First-principles data

We ran MACE-MPA-0 (machine-learned potential) on Ag1 Al3 Cu3 (#160) and found that its elastic constant C44 is 36.49 GPa, its Poisson's ratio (Hill average) is 0.348, its longitudinal speed of sound in a polycrystal is 4.879 km/s, its transverse speed of sound in a polycrystal is 2.357 km/s and its elastic Debye temperature is 323.3 K.

When LiHfIrSn (F-43m) is calculated with DFT (PBEsol), the elastic constant C44 is 111.2 GPa, the Poisson's ratio (Hill average) is 0.279, the longitudinal speed of sound in a polycrystal is 4.600 km/s, the transverse speed of sound in a polycrystal is 2.545 km/s and the elastic Debye temperature is 333.2 K.